Calculated properties

Crystal, Space group, Case, Theory, Remark, Epl of the lowest plasmon mode (best-conducting or average polarization) [eV]
SnAsTe₃, "R3m, no. 160", -, "r²SCAN, for the best-conducting or the mean polarisation", above a zero of ε1 at 0.47 eV that is too damped to count, 16.83
H-phase Ti₂AlC, -, -, "r²SCAN, for the best-conducting or the mean polarisation", above a zero of ε1 at 1.64 eV that is too damped to count, 16.79
Zr₆Cu₇Zn₁₆ intermetallic, "Fm3̄m, no. 225", -, "r²SCAN, for the best-conducting or the mean polarisation", above a zero of ε1 at 0.78 eV that is too damped to count, 14.59
Ti₂NbSn intermetallic, "Fm3̄m, no. 225", "wavelength: 633, thickness: 10", "PBEsol, for the best-conducting or the mean polarisation", above a zero of ε1 at 0.46 eV that is too damped to count, 17.91
Mg₅FeRh₆ intermetallic, "Immm, no. 71", -, "r²SCAN, for the best-conducting or the mean polarisation", above a zero of ε1 at 7.41 eV that is too damped to count, 15.66
Ti₅NbMn₄ intermetallic, "P4/mmm, no. 123", -, "r²SCAN, for the best-conducting or the mean polarisation", above a zero of ε1 at 1.60 eV that is too damped to count, 9.98
Li2Pr2Cu15, R-3m, -, "r²SCAN, for the best-conducting or the mean polarisation", above a zero of ε1 at 7.94 eV that is too damped to count, 9.85
Rb₃Ga₂As₂ (rubidium gallium arsenide), "R3̄m, no. 166", -, "r²SCAN, for the best-conducting or the mean polarisation", above a zero of ε1 at 1.15 eV that is too damped to count, 8.88
Lu11Ge10, I4/mmm, -, "r²SCAN, for the best-conducting or the mean polarisation", above a zero of ε1 at 0.19 eV that is too damped to count, 15.97
HfTaB₂ (hafnium tantalum boride), "Amm2, no. 38", -, "r²SCAN, for the best-conducting or the mean polarisation", above a zero of ε1 at 2.42 eV that is too damped to count, 21.89
Sc₂O (scandium oxide), "I4₁/amd, no. 141", -, "r²SCAN, for the best-conducting or the mean polarisation", above a zero of ε1 at 1.80 eV that is too damped to count, 7.48
Hf₄BN₂, "C2/m, no. 12", -, "r²SCAN, for the best-conducting or the mean polarisation", above a zero of ε1 at 1.11 eV that is too damped to count, 17.56
MnFeCo2, P4/mmm, -, "r²SCAN, for the best-conducting or the mean polarisation", above a zero of ε1 at 1.03 eV that is too damped to count, 7.41
DyScSb, P4/nmm, -, "r²SCAN, for the best-conducting or the mean polarisation", above a zero of ε1 at 0.83 eV that is too damped to count, 14.80
KIn2Sb2, P63/mmc, -, "r²SCAN+rVV10, for the best-conducting or the mean polarisation", above a zero of ε1 at 0.83 eV that is too damped to count, 11.35
Sc₂PtGe (scandium platinum germanide), "P2₁/m, no. 11", -, "r²SCAN, for the best-conducting or the mean polarisation", above a zero of ε1 at 2.56 eV that is too damped to count, 13.84
MnP-type PdGe, "Pnma, no. 62", -, "r²SCAN+rVV10, for the best-conducting or the mean polarisation", above a zero of ε1 at 1.40 eV that is too damped to count, 17.87
YNiGe₂ (yttrium nickel germanide), "Cmcm, no. 63", -, "r²SCAN+rVV10, for the best-conducting or the mean polarisation", above a zero of ε1 at 1.75 eV that is too damped to count, 16.51
Heusler Rh₂MnGe, -, -, "r²SCAN, for the best-conducting or the mean polarisation", above a zero of ε1 at 1.13 eV that is too damped to count, 19.29
Mn₂Pd₆Cu intermetallic, "P4₂/mnm, no. 136", -, "r²SCAN+rVV10, for the best-conducting or the mean polarisation", -, 8.07
Nb₂InB (niobium indium boride), "P6₃/mmc, no. 194", "wavelength: 633, thickness: 10", "r²SCAN, for the best-conducting or the mean polarisation", above a zero of ε1 at 0.39 eV that is too damped to count, 18.47
Hf2ZnN, Cmcm, -, "r²SCAN, for the best-conducting or the mean polarisation", above a zero of ε1 at 1.69 eV that is too damped to count, 16.09
La₄Bi₂O (lanthanum bismuth oxide), "I4/mmm, no. 139", -, "r²SCAN, for the best-conducting or the mean polarisation", above a zero of ε1 at 1.50 eV that is too damped to count, 8.81
TmCoGe₂ (thulium cobalt germanide), "Cmcm, no. 63", -, "r²SCAN, for the best-conducting or the mean polarisation", above a zero of ε1 at 2.14 eV that is too damped to count, 17.03
Pr₃InO (praseodymium indium oxide), "Pm3̄m, no. 221", -, "r²SCAN+rVV10, for the best-conducting or the mean polarisation", above a zero of ε1 at 0.86 eV that is too damped to count, 8.09
Mg₆GaGe₂ (magnesium gallium germanide), "Immm, no. 71", "wavelength: 1240, thickness: 10", "r²SCAN+rVV10, for the best-conducting or the mean polarisation", -, 1.33
Hf₂NbIn intermetallic, "P4/mmm, no. 123", -, "r²SCAN+rVV10, for the best-conducting or the mean polarisation", above a zero of ε1 at 1.74 eV that is too damped to count, 17.04
Y₅Cu₂Te₂ (yttrium copper telluride), "Cmce, no. 64", -, "r²SCAN+rVV10, for the best-conducting or the mean polarisation", above a zero of ε1 at 0.28 eV that is too damped to count, 14.44
TaAl₅ intermetallic, "P4/nmm, no. 129", -, "r²SCAN, for the best-conducting or the mean polarisation", above a zero of ε1 at 0.91 eV that is too damped to count, 17.18
Sc₃C₂ (scandium carbide), "R3̄m, no. 166", -, "r²SCAN+rVV10, for the best-conducting or the mean polarisation", above a zero of ε1 at 0.56 eV that is too damped to count, 6.55
La4GeP2, Cmcm, -, "r²SCAN, for the best-conducting or the mean polarisation", above a zero of ε1 at 0.88 eV that is too damped to count, 12.41
Zr₅Os intermetallic, "C2/m, no. 12", -, "r²SCAN, for the best-conducting or the mean polarisation", above a zero of ε1 at 1.51 eV that is too damped to count, 17.13